{"compound": "a-SiO2 with a surface OH coverage of 4.1 per nm²", "system": "(cyclopentadienyl)tris(dimethylamido)hafnium adsorbed on a full inhibitor layer of trimethoxy(phenyl)silane (bound by SiPh(OMe)3 + H* → SiC8H11O2* + CH4O; 2.1 per nm²), less one molecule per cell,, 1.45 nm² periodic slab model", "method": "transition-state theory on HSE06-D3(BJ)//r²SCAN+rVV10", "remark": "not checked against measurements; one patch of a glass that a learned potential made; the reference layer relaxed to a lower form; the slab has a lower form; with estimated vibrations", "k_B T² d ln k_des/dT for molecular desorption at 250 °C [eV]": 1.10, "log10 of the molecular desorption rate constant in s⁻¹ at 150 °C": 6.0, "log10 of the molecular desorption rate constant in s⁻¹ at 250 °C": 8.6, "log10 of the molecular desorption rate constant in s⁻¹ at 350 °C": 10.2}
{"compound": "clean Ru(0001) surface", "system": "(1,3-cyclohexadiene)(p-cymene)ruthenium adsorbed on a full inhibitor layer of bis(dimethylamino)dimethylsilane (bound by SiMe2(NMe2)2 → SiC6H17N2* + ½ H2; 1.9 per nm²), 1.57 nm² periodic slab model", "method": "transition-state theory on optB88-vdW//r²SCAN+rVV10", "remark": "not checked against measurements; with estimated vibrations", "k_B T² d ln k_des/dT for molecular desorption at 250 °C [eV]": 0.85, "log10 of the molecular desorption rate constant in s⁻¹ at 150 °C": 8.8, "log10 of the molecular desorption rate constant in s⁻¹ at 250 °C": 10.8, "log10 of the molecular desorption rate constant in s⁻¹ at 350 °C": 12.1}
{"compound": "a-Al2O3 with a surface OH coverage of 7.2 per nm²", "system": "MoCl5 adsorbed on a full inhibitor layer of methanesulfonic acid (bound by MeSO3H + OH* → CH3SO3* + H2O; 3.6 per nm²), less one molecule per cell,, 1.11 nm² periodic slab model", "method": "transition-state theory on optB88-vdW//r²SCAN+rVV10", "remark": "not checked against measurements; one patch of a glass that a learned potential made; the adsorbed precursor has a lower state, perhaps behind a barrier; the slab has a lower form; with estimated vibrations", "k_B T² d ln k_des/dT for molecular desorption at 400 °C [eV]": 1.19, "log10 of the molecular desorption rate constant in s⁻¹ at 250 °C": 5.8, "log10 of the molecular desorption rate constant in s⁻¹ at 400 °C": 8.4, "log10 of the molecular desorption rate constant in s⁻¹ at 550 °C": 10.0}
{"compound": "NH2/NH-terminated amorphous Si3N4 (4.3 NH2/nm², 4.3 NH/nm²)", "system": "HfCl4 adsorbed on a full inhibitor layer of benzoic acid (bound by PhCOOH + NH2* → C7H5O2* + NH3; 4.3 per nm²), less one molecule per cell,, 1.16 nm² periodic slab model", "method": "transition-state theory on r²SCAN+rVV10", "remark": "not checked against measurements; one patch of a glass that a learned potential made; the slab has a lower form; with estimated vibrations", "k_B T² d ln k_des/dT for molecular desorption at 250 °C [eV]": 0.49, "log10 of the attempt frequency for molecular desorption in s⁻¹ at 250 °C": 16.5, "log10 of the molecular desorption rate constant in s⁻¹ at 150 °C": 10.6, "log10 of the molecular desorption rate constant in s⁻¹ at 250 °C": 11.7, "log10 of the molecular desorption rate constant in s⁻¹ at 350 °C": 12.5}
{"compound": "clean W(110) surface", "system": "HfCl4 adsorbed on a full inhibitor layer of 3-hexyne (bound by hexyne → C6H9* + ½ H2; 3.4 per nm²), less one molecule per cell,, 1.48 nm² periodic slab model", "method": "transition-state theory on r²SCAN+rVV10", "remark": "not checked against measurements; with estimated vibrations", "k_B T² d ln k_des/dT for molecular desorption at 250 °C [eV]": 0.51, "log10 of the attempt frequency for molecular desorption in s⁻¹ at 250 °C": 16.5, "log10 of the molecular desorption rate constant in s⁻¹ at 150 °C": 10.4, "log10 of the molecular desorption rate constant in s⁻¹ at 250 °C": 11.6, "log10 of the molecular desorption rate constant in s⁻¹ at 350 °C": 12.4}
{"compound": "clean Mo(110) surface", "system": "diethyl disulfide adsorbed, 1.12 nm² periodic slab model", "method": "transition-state theory on r²SCAN+rVV10", "k_B T² d ln k_des/dT for molecular desorption at 250 °C [eV]": 2.38, "log10 of the attempt frequency for molecular desorption in s⁻¹ at 250 °C": 17.5, "log10 of the molecular desorption rate constant in s⁻¹ at 150 °C": -10.9, "log10 of the molecular desorption rate constant in s⁻¹ at 250 °C": -5.4, "log10 of the molecular desorption rate constant in s⁻¹ at 350 °C": -1.8, "log10 of the molecular desorption rate constant in s⁻¹ at 450 °C": 0.9}
{"compound": "a-HfO2 with a surface OH coverage of 6.7 per nm²", "system": "tetrakis(ethylmethylamido)hafnium adsorbed on a full inhibitor layer of bis(dimethylamino)dimethylsilane (bound by SiMe2(NMe2)2 + H* → SiC4H12N* + C2H7N; 1.7 per nm²), 1.19 nm² periodic slab model", "method": "transition-state theory on ωB97M-V//r²SCAN+rVV10", "remark": "not checked against measurements; one patch of a glass that a learned potential made; with estimated vibrations", "k_B T² d ln k_des/dT for molecular desorption at 250 °C [eV]": 1.06, "log10 of the molecular desorption rate constant in s⁻¹ at 150 °C": 7.8, "log10 of the molecular desorption rate constant in s⁻¹ at 250 °C": 10.2, "log10 of the molecular desorption rate constant in s⁻¹ at 350 °C": 11.8}
{"compound": "clean TiN(100) surface", "system": "MoOCl4 adsorbed on a full inhibitor layer of butanal (bound by butanal → C4H7O* + ½ H2; 5.6 per nm²), less one molecule per cell,, 1.78 nm² periodic slab model", "method": "transition-state theory on r²SCAN+rVV10", "remark": "not checked against measurements; its electronic state is in doubt; the adsorbed precursor is ionized, so this holds only at about one per cell; with estimated vibrations", "k_B T² d ln k_des/dT for molecular desorption at 400 °C [eV]": 1.66, "log10 of the attempt frequency for molecular desorption in s⁻¹ at 400 °C": 16.6, "log10 of the molecular desorption rate constant in s⁻¹ at 250 °C": 0.5, "log10 of the molecular desorption rate constant in s⁻¹ at 400 °C": 4.1, "log10 of the molecular desorption rate constant in s⁻¹ at 550 °C": 6.4}